First-principles data

a shorted capacitor of tetragonal (P42/nmc) ZrO2 (100) between Ta-ended TaN(111) electrodes, 8 cation planes thick, clamped to the polar phase's lattice, pseudocubic indices, fourfold axis in the plane along the polar phase's long axis, rock-salt TaN strained to fit the film, abrupt single-domain model
functional: LDA on r²SCAN+rVV10 geometries
remark: not checked against measurements; an electrode reconstructed; a band edge may be pinned at the Fermi level; an electrode reconstructed in the reference capacitor
part of the energy relative to the polar capacitor that comes from the two interfaces and the field: -0.36 J/m²